Calculated properties

Compound	Space group	Case	Theory	Remark	Result
Ga2Al2B3N7	R3m	-	MACE-MPA-0 (machine-learned potential)	-	lowest optical phonon at the zone centre (negative if imaginary) 74.92 cm⁻¹
Cd5Hg2S7	R3m	-	PET-OMat-S (machine-learned potential)	-	lowest optical phonon at the zone centre (negative if imaginary) 19.34 cm⁻¹
WAlGe	I4mm	-	PET-OMat-S (machine-learned potential)	-	lowest optical phonon at the zone centre (negative if imaginary) 187.3 cm⁻¹
Nb3MnSi2Sn2	P-6m2	-	PET-OMat-S (machine-learned potential)	-	lowest optical phonon at the zone centre (negative if imaginary) 53.54 cm⁻¹
MgAg2SnSe4	I-42m	-	PET-OMAD-S (machine-learned potential)	-	lowest optical phonon at the zone centre (negative if imaginary) 23.63 cm⁻¹
CsGeSbCl6	P312	-	MACE-MPA-0 (machine-learned potential)	-	lowest optical phonon at the zone centre (negative if imaginary) -101.8 cm⁻¹
Ni2AuCuSn4	P-3m1	-	DFT (PBEsol)	-	lowest optical phonon at the zone centre (negative if imaginary) 68.61 cm⁻¹
Fe3Co2PtNi2	Fmmm	-	PET-OMat-S (machine-learned potential)	-	lowest optical phonon at the zone centre (negative if imaginary) 92.00 cm⁻¹
Ba2Cu2ZnO2S2	I4/mmm	-	MACE-MPA-0 (machine-learned potential)	-	lowest optical phonon at the zone centre (negative if imaginary) 11.27 cm⁻¹
MgZnS2	P-4m2	-0.75% biaxial strain in the (001) plane	DFT (PBEsol)	-	lowest optical phonon at the zone centre (negative if imaginary) 95.51 cm⁻¹; mean electronic relative permittivity 5.024; long-wavelength refractive index (mean over directions) 2.241; birefringence (extraordinary less ordinary index) -0.027
MoCr2Ge	Ama2	-	MACE-MPA-0 (machine-learned potential)	-	lowest optical phonon at the zone centre (negative if imaginary) 99.29 cm⁻¹
Ba3CaTi4O10	I4/mmm	-	DFT (r2SCAN)	-	lowest optical phonon at the zone centre (negative if imaginary) -100.1 cm⁻¹
GaB2P2Sb	P3m1	-	PET-OMAD-S (machine-learned potential)	-	lowest optical phonon at the zone centre (negative if imaginary) 82.63 cm⁻¹
Au3B2	Imma	-	PET-OMat-S (machine-learned potential)	-	lowest optical phonon at the zone centre (negative if imaginary) -39.42 cm⁻¹
ZnMg2S2Se	C2	-	PET-OMAD-S (machine-learned potential)	-	lowest optical phonon at the zone centre (negative if imaginary) 70.93 cm⁻¹
Cd4S2SeTe	R3m	-	PET-OMat-S (machine-learned potential)	-	lowest optical phonon at the zone centre (negative if imaginary) 25.85 cm⁻¹
Ti4TaCu5	P4/mmm	-	PET-OMat-S (machine-learned potential)	-	lowest optical phonon at the zone centre (negative if imaginary) 51.89 cm⁻¹
Ta7Ni	I4/mmm	-	MACE-MPA-0 (machine-learned potential)	-	lowest optical phonon at the zone centre (negative if imaginary) 77.37 cm⁻¹
Cs2AuP	Cmcm	-	DFT (PBEsol)	-	lowest optical phonon at the zone centre (negative if imaginary) 30.78 cm⁻¹
MgHf4N5	Immm	-	DFT (PBEsol)	-	lowest optical phonon at the zone centre (negative if imaginary) 105.5 cm⁻¹
Ru2Co3Ni2	R3m	-	SevenNet-0 (machine-learned potential)	not the ground state	lowest optical phonon at the zone centre (negative if imaginary) 39.80 cm⁻¹
Au2InSn4	R-3m	-	hybrid DFT (HSE06)	-	lowest optical phonon at the zone centre (negative if imaginary) 31.30 cm⁻¹
ScGa2Al2	I4/mmm	-	SevenNet-l3i5 (machine-learned potential)	-	lowest optical phonon at the zone centre (negative if imaginary) 74.49 cm⁻¹
Y2AgZn4Ga3	P-4m2	-	PET-OMat-S (machine-learned potential)	-	lowest optical phonon at the zone centre (negative if imaginary) 56.62 cm⁻¹